crystal, case, method, remark, "core-level C 1s binding-energy shift (relative to C bonded to N and 2 C in gaseous benzotriazole, 1.36, 1.39 and 1.41 Å from its heavy neighbours, after adding the adsorbate-free surface's work function) [eV]"
clean Mo(110), "C atom (bonded to 2 C and N, and to Mo of the surface; C-C 1.41 to 1.45 Å, C-N 1.43 Å, C-surface Mo 2.47 Å) of intact adsorbed benzotriazole, coverage 0.89 per nm²", RPBE ΔSCF on r²SCAN+rVV10 geometries, not checked against measurements, -1.50